Simulation summary

Crystal  Symmetry  Theory  Calculated smallest direct gap from G0W0 with spin-orbit coupling [eV]  Calculated E_g,dir − E_g (G0W0+SOC) [eV]
BiAlO3  P-1  G0W0@r²SCAN (with r²SCAN's spin-orbit coupling added)  4.17  0.05